DFT results

Q: What does r²SCAN give for an O atom (neighbours Ga at 1.81 Å (which has 3 O), Zn at 1.97 Å (4 O), Zn at 1.99 Å (4 O); 2.62 Å from the defect) at an O vacancy (charge +1; the missing O was bonded to 2 Ga and 1 Zn; nearest metals Ga at 1.8 Å, Ga at 1.8 Å, Zn at 2.2 Å, Ga at 3.2 Å and In at 3.4 Å) in amorphous InGaZnO₄ with a low mass density of 5.24 g cm⁻³ (remark: a learned potential made the glass; this form is never the stable one in HSE06)?
A: The s-like net spin within the atom's PAW radius is 0.007 electrons and the p-electron spin moment of the atom within its PAW sphere is 0.064 electrons.